r2SCAN gives LiIn(CN2)2 (space group Pbcn) a one-dimensional rms displacement of Li atoms at 0 K of 0.104 Å, a one-dimensional rms displacement of In atoms at 0 K of 0.037 Å, a one-dimensional rms displacement of C atoms at 0 K of 0.059 Å and a one-dimensional rms displacement of N atoms at 0 K of 0.065 Å.